Calculated properties

Calculations on the reaction HCOOH* → COOH* + H* on Ru(0001) precovered with 1.3 DMBD per nm² (1.59 nm² cell, dmbd: 2,3-dimethylbutadiene) with rev-vdW-DF2 (remark: this method missed its lab check on clean surfaces' barriers) yield an activation energy (Ea) relative to the adsorbed reactant state of 0.28 eV and a reverse reaction barrier with respect to separately adsorbed products of 1.23 eV.